Simulation summary

r2SCAN+rVV10 gives H/Zn(0001) (single adatom) a nearest-neighbour distance to Zn at the preferred adsorption site of 1.56 angstrom, an adatom z coordinate at its ground-state site, with the clean surface's topmost atom at z = 0 of 2.43 angstrom, a Bader charge at the lowest-energy site of -0.35 e and an adatom local spin magnetic moment, magnitude, by Hirshfeld analysis at the energetically most favourable site of 0.00 Bohr magnetons.